- In0.5625Al0.125Ga0.3125P/Al0.3125Ga0.6875As0.1875P0.8125 on GaP0.8125Sb0.1875(110): HSE06 + spin-orbit coupling electron barrier from the first layer into the second 0.150 eV, hole barrier from the first layer into the second 0.129 eV, calculated first layer's gap 1.80 eV, calculated second layer's gap 2.08 eV
- GaAs/In$_{0.5625}$Ga$_{0.4375}$P interface on a (001) In$_{0.625}$Al$_{0.375}$P substrate: HSE06 + spin-orbit coupling electron barrier from the first layer into the second 0.151 eV, hole barrier from the first layer into the second 0.470 eV, calculated first layer's gap 1.11 eV, calculated second layer's gap 1.74 eV
- In$_{0.5}$Ga$_{0.5}$As/In$_{0.5}$Al$_{0.5}$As interface on a (001) In$_{0.375}$Al$_{0.625}$As substrate: HSE06 + spin-orbit coupling electron barrier from the first layer into the second 0.492 eV, hole barrier from the first layer into the second 0.272 eV, calculated first layer's gap 0.703 eV, calculated second layer's gap 1.47 eV
- Si/Si0.25Ge0.75 on Si0.6875Ge0.3125(001): HSE06 + spin-orbit coupling electron barrier from the first layer into the second 0.468 eV, hole barrier from the first layer into the second -0.627 eV, calculated first layer's gap 0.918 eV, calculated second layer's gap 0.759 eV
- Al$_{0.9375}$Ga$_{0.0625}$Sb/AlAs$_{0.125}$Sb$_{0.875}$ interface on a (001) AlAs$_{0.125}$Sb$_{0.875}$ substrate: HSE06 + spin-orbit coupling electron barrier from the first layer into the second -0.00859 eV, hole barrier from the first layer into the second 0.114 eV, calculated first layer's gap 1.41 eV, calculated second layer's gap 1.52 eV
- Ge/Hg$_{0.125}$Zn$_{0.875}$S$_{0.0625}$Se$_{0.9375}$ interface on a (110) Ge substrate: HSE06 + spin-orbit coupling (remark: this method failed a lab check: barrier for electrons) electron barrier from the first layer into the second -0.127 eV
- AgTaO3/PbTiO3 on PbTiO3(001): a dielectric-dependent hybrid + spin-orbit coupling (remark: this method failed a lab check: barrier for electrons) electron barrier from the first layer into the second -0.358 eV
- Mg$_{0.25}$Zn$_{0.75}$O/ZnO interface on a (10$\bar{1}$0) ZnO substrate: HSE06 + spin-orbit coupling electron barrier from the first layer into the second -0.316 eV, calculated first layer's gap 3.02 eV, calculated second layer's gap 2.47 eV